{"formula": "α-Al2O3", "sg": "R-3c", "case": "Mg on Al's site next to N on O's site, in its lowest form at each charge", "xc": "r2SCAN", "remark": "not checked against measurements", "relaxation volume (charge -1, Fermi level at the valence band top) [Å³]": 6.9, "relaxation volume (charge -1, Fermi level at the conduction band bottom) [Å³]": -1.1}